Calculated properties

DFT (PBEsol) gives L12 CrPd3 [Pm-3m] (-1.5% uniaxial strain along [001]) a volume of 14 Å³ per atom.
DFT (PBEsol) predicts that CaBiS2Br [C2/m] (+2% (010) biaxial strain) has a calculated smallest direct gap of 2.235 eV.
DFT (PBEsol) gives CaC4Se4 [I41/amd] (remark: doubtful) a static dielectric constant of 12.
DFT (PBEsol) predicts that W2Mo3 [I4/mmm] has a resistivity times mean free path, ρλ (along c) of 6.961 10⁻¹⁶ Ω m².
DFT (PBEsol) gives La3Sb2S [P-3m1] a density of states within about 0.2 eV of the Fermi level of 0.372 states/eV per atom, a shear modulus (Hill average) of 35.25 GPa, a Young's modulus (Hill average) of 89.62 GPa, an elastic constant C11 of 109.7 GPa, an elastic constant C12 of 35.84 GPa and an elastic constant C13 of 51.51 GPa.
r2SCAN meta-GGA predicts that Ir2Si [Fm-3m] has a density of states within about 0.2 eV of the Fermi level of 0.779 states/eV per atom, a mean Fermi velocity of 6.801 10⁵ m/s, a Drude plasma energy (mean over directions) of 9.159 eV and a resistivity times mean free path, ρλ (mean over directions) of 5.189 10⁻¹⁶ Ω m².
HSE06 hybrid DFT predicts that Si [P-62m] (remark: doubtful: differences from other cells or methods may come from unequal k-meshes, smearings or other settings) has a density of states within about 0.2 eV of the Fermi level of 0.378 states/eV per atom.
DFT (PBEsol) gives SrCaAuBi [F-43m] a Poisson's ratio (Hill average) of 0.288, a longitudinal speed of sound in a polycrystal of 3.055 km/s, a transverse speed of sound in a polycrystal of 1.667 km/s and an elastic Debye temperature of 181.7 K.
HSE06 hybrid DFT predicts that cubic mercury telluride [F-43m] (at p = 8 GPa) has a calculated band gap of 0.4 eV. As measured, HgTe (F-43m) at ambient pressure has a band gap of 0.0 eV (300 K).
PET-MAD-S 1.6 (machine-learned potential) predicts that Lu2BiSbO6 [R3] has a volume of 16 Å³ per atom.
DFT (PBEsol) predicts that Sr2ZnCd3Ga2Si2 [C2] has a formation energy of -0.3 eV per atom.
AM05 predicts that Hf4PtZn [Cmmm] (remark: doubtful: it includes the strain energy of another functional's geometry) has a formation energy of -0.5 eV per atom.
DFT (PBEsol) predicts that HfTiBS [P-3m1] has a formation energy of -1.2 eV per atom.
r²SCAN+D3(BJ)-ATM predicts that Na2AuCuSe2 [C2/m] has a formation energy of -0.7 eV per atom.
r2SCAN meta-GGA gives Ca2LaFeO6 [Fm-3m] (remark: not the ground state; doubtful: two programs disagree under PBEsol) a lowest optical phonon at the zone centre (negative if imaginary) of -225.4 cm⁻¹.
HSE06 hybrid DFT gives AgZnGaAl2 [I4mm] (lattice parameters set to MgZnGaAl2 values) a density of states within about 0.2 eV of the Fermi level of 0.244 states/eV per atom.